PBEsol run on cubic perovskite MoBaO3 (Pm-3m), face: (1 0 0), rich: Ba finished: surface energy of the lowest termination of (100) at the Ba-rich limit = 0.49 J/m², work function of the lowest termination of (100) at the Ba-rich limit = 1.00 eV
r2SCAN+rVV10 run on KGaTe (Cmcm) finished: energy of formation = -0.75 eV/atom
r²SCAN run on AgZn2Al (Pmm2), (010) surface (remark: on the ZnAl side of (010), C next to Al, H to Al and Zn) finished: energy of CH4's fragments side by side in r2SCAN = 0.82 eV
r²SCAN run on orthorhombic In5Pd2Ba (Immm) finished: computed band gap = 0.00 eV
r2SCAN+rVV10 run on LaCu (Pnma) finished: bulk modulus = 55 GPa
r²SCAN run on Pr2CuGa3 (P3m1) finished: bulk modulus = 65 GPa
r²SCAN run on Ca3Pt2P3 (Cmcm), (170) surface finished: work function = 3.45 eV
r2SCAN+rVV10 run on monoclinic Ag16Cd7Ge8MoTe8Se24 (Cm) finished: density = 5.86 g/cm³, energy above competing phases = 84 meV/atom, cohesive energy = 3.12 eV/atom, states at Fermi level = 0.01 per eV per atom
r²SCAN run on Na2Mg(CO3)2 (R-3) finished: depth of the self-trapped hole's level = 2.45 eV, hole self-trapping energy = 1.146 eV
r2SCAN+rVV10 run on cubic Rh8Li4SbTe3 (Pm-3m), point defect V_Sb^0, Sb-rich chemical potentials finished: defect formation energy = 3.24 eV
r²SCAN run on hexagonal NiLaAs (P63/mmc) finished: shear modulus = 45 GPa, Young's modulus = 117 GPa
r²SCAN run on orthorhombic Ta2HfC3 (Immm) finished: net moment = 0.00 μB/atom
r²SCAN run on monoclinic BiRbO2 (C2/c) finished: shear modulus = 16 GPa, Young's modulus = 39 GPa
r²SCAN run on monoclinic Cd2Si2AsP3 (C2), (30-1) surface plane finished: surface energy = 0.77 J/m2
r2SCAN+rVV10 run on rhombohedral In2Hg3Se6 (R3) finished: density = 6.82 g/cm³, energy above competing phases = 22 meV/atom, cohesive energy = 2.58 eV/atom
r²SCAN run on V4GaC3 (P63/mmc) finished: surface energy of the lowest termination of the easiest face at the C-rich limit = 2.02 J/m², work function of the lowest termination of the easiest face at the C-rich limit = 4.23 eV